DFT results

DFT-r2SCAN predicts that ZnMn7N2 (space group No. 123) has a unscreened plasma energy of free electrons of 2.41 eV, a least unscreened plasma energy over polarisations of 1.65 eV, a lowest plasmon of 13.10 eV, a sunlight absorbed by an opaque piece of 50 %, a daylight through a 10 nm film of 25 % and a width of hyperbolic range of 0.00 eV.

DFT-r2SCAN gives Zn5Mg7Ba (space group No. 44) a unscreened plasma energy of free electrons of 4.29 eV, a least unscreened plasma energy over polarisations of 3.60 eV, a lowest plasmon of 10.96 eV, a plasmonic quality −ε1/ε2 at 633 nm of 1.1, a sunlight absorbed by an opaque piece of 22 % and a daylight through a 10 nm film of 18 %.

DFT-r2SCAN gives PtRuScY (space group No. 216) a unscreened plasma energy of free electrons of 4.44 eV, a lowest plasmon of 12.39 eV, a plasmonic quality −ε1/ε2 at 633 nm of 0.55, a sunlight absorbed by an opaque piece of 39 %, a daylight through a 10 nm film of 42 % and a mean interband ε2 from 800 to 2500 nm of 47.

r2SCAN+rVV10 gives GaAuTe4 (space group No. 12) a unscreened plasma energy of free electrons of 4.83 eV, a least unscreened plasma energy over polarisations of 2.23 eV, a lowest plasmon of 16.28 eV, a plasmonic quality −ε1/ε2 at 633 nm of 0.33, a sunlight absorbed by an opaque piece of 33 % and a daylight through a 10 nm film of 18 %.

DFT-r2SCAN predicts that ZrTi2Ga (space group P2/m) has a unscreened plasma energy of free electrons of 2.39 eV, a least unscreened plasma energy over polarisations of 1.66 eV, a lowest plasmon of 16.80 eV, a sunlight absorbed by an opaque piece of 43 %, a daylight through a 10 nm film of 20 % and a width of hyperbolic range of 0.00 eV.

DFT-r2SCAN gives Zn3Cu2Sr (space group No. 63) a unscreened plasma energy of free electrons of 4.54 eV, a least unscreened plasma energy over polarisations of 4.20 eV, a lowest plasmon of 11.24 eV, a plasmonic quality −ε1/ε2 at 633 nm of 1.3, a sunlight absorbed by an opaque piece of 27 % and a daylight through a 10 nm film of 40 %.

DFT-r2SCAN predicts that La3Mo2N6 (space group I4/mmm) has a unscreened plasma energy of free electrons of 3.62 eV, a least unscreened plasma energy over polarisations of 1.14 eV, a lowest plasmon of 13.20 eV, a sunlight absorbed by an opaque piece of 57 %, a daylight through a 10 nm film of 65 % and a width of hyperbolic range of 0.00 eV.

DFT-r2SCAN predicts that L11 AgPd has a unscreened plasma energy of free electrons of 6.45 eV, a least unscreened plasma energy over polarisations of 6.08 eV, a plasmonic quality −ε1/ε2 at 633 nm of 0.45, a sunlight absorbed by an opaque piece of 34 %, a daylight through a 10 nm film of 30 % and a width of hyperbolic range of 0.00 eV.

DFT-r2SCAN predicts that La2Co2Te (space group P63/mmc) has a unscreened plasma energy of free electrons of 2.08 eV, a least unscreened plasma energy over polarisations of 1.23 eV, a lowest plasmon of 12.79 eV, a sunlight absorbed by an opaque piece of 57 %, a daylight through a 10 nm film of 31 % and a width of hyperbolic range of 0.26 eV.

DFT-r2SCAN gives Rh4Ni3 (space group No. 71) a unscreened plasma energy of free electrons of 5.48 eV, a least unscreened plasma energy over polarisations of 4.58 eV, a lowest plasmon of 23.67 eV, a plasmonic quality −ε1/ε2 at 633 nm of 0.64, a sunlight absorbed by an opaque piece of 24 % and a daylight through a 10 nm film of 13 %.

DFT-r2SCAN predicts that Ga3Cu4NiCa2 (space group No. 115) has a unscreened plasma energy of free electrons of 5.76 eV, a least unscreened plasma energy over polarisations of 4.29 eV, a lowest plasmon of 13.18 eV, a plasmonic quality −ε1/ε2 at 633 nm of 1.1, a sunlight absorbed by an opaque piece of 26 % and a daylight through a 10 nm film of 33 %.

DFT-r2SCAN predicts that Ga4PdIr3Y2 (space group No. 115) has a unscreened plasma energy of free electrons of 4.22 eV, a least unscreened plasma energy over polarisations of 3.26 eV, a lowest plasmon of 14.38 eV, a plasmonic quality −ε1/ε2 at 633 nm of 0.06, a sunlight absorbed by an opaque piece of 39 % and a daylight through a 10 nm film of 25 %.

DFT-r2SCAN gives Ga2IrRhBa (space group No. 119) a unscreened plasma energy of free electrons of 2.46 eV, a least unscreened plasma energy over polarisations of 2.27 eV, a lowest plasmon of 11.99 eV, a plasmonic quality −ε1/ε2 at 633 nm of 0.11, a sunlight absorbed by an opaque piece of 44 % and a daylight through a 10 nm film of 29 %.

DFT-r2SCAN gives GaSr4Ge3 (space group No. 25) a unscreened plasma energy of free electrons of 2.23 eV, a least unscreened plasma energy over polarisations of 0.51 eV, a lowest plasmon of 11.86 eV, a sunlight absorbed by an opaque piece of 60 %, a daylight through a 10 nm film of 30 % and a width of hyperbolic range of 0.37 eV.

DFT-r2SCAN predicts that Fe6AlGe (space group P4/mmm) has a unscreened plasma energy of free electrons of 5.93 eV, a lowest plasmon of 19.54 eV, a plasmonic quality −ε1/ε2 at 633 nm of 0.17, a sunlight absorbed by an opaque piece of 38 %, a daylight through a 10 nm film of 27 % and a width of hyperbolic range of 0.00 eV.

DFT-r2SCAN gives Al2PtCo (space group No. 123) a unscreened plasma energy of free electrons of 6.28 eV, a least unscreened plasma energy over polarisations of 5.41 eV, a lowest plasmon of 20.29 eV, a sunlight absorbed by an opaque piece of 42 %, a daylight through a 10 nm film of 40 % and a width of hyperbolic range of 0.00 eV.